[rVV10] fcc Au: compression modulus = 131 GPa; vs experiment: bulk modulus 167 GPa (fcc, 298 K)
[PET-OMat-S (machine-learned potential)] Ti2C (Fd-3m), +1% biaxial strain in the (001) plane: mean atomic volume = 13.5 Å³/atom
[PBEsol] Pb₂TiSnO₆ (No. 107), -0.5% biaxial strain parallel to (001): E(ε) − E(0) = 0.529 meV atom⁻¹, ⟨σ∥⟩ (tension positive) = -1.212 GPa
[PBE] MoTeSe, sheet (remark: doubtful): electron affinity = 4.71 eV
[PBEsol] RuCoPtCu (P4mm): enthalpy of formation = 0.07 eV atom⁻¹
[PBEsol] MgInAlO₄ (No. 160), uniaxially strained by -2.4% along [0001]: theoretical direct band gap = 2.844 eV
[LDA] PbBi₂SnO₆ (No. 146), -1% biaxial strain parallel to (101̄0): mean atomic volume = 15.0 Å³/atom
[PBEsol] HfNiSi (No. 216), under biaxial strain of +3% in the (001) plane, other dimensions fixed (remark: doubtful): effective mass of electrons = 0.73 m_e
[PET-OMat-S (machine-learned potential)] La₃TiAl₂O₉ (No. 123), uniaxially strained by -2% along [110]: mean atomic volume = 11.4 Å³/atom
[r2SCAN] Hf₃Nb₂C₅ (No. 166), pressure: 10 GPa: mean atomic volume = 11.5 Å³/atom
[PBEsol] ZrTa₂ (No. 139): mean atomic volume = 19.2 Å³/atom
[GW (G0W0@PBE)] ZrPtS₄ (No. 10), uniaxially strained by +2% along [010]: theoretical bandgap = 1.18 eV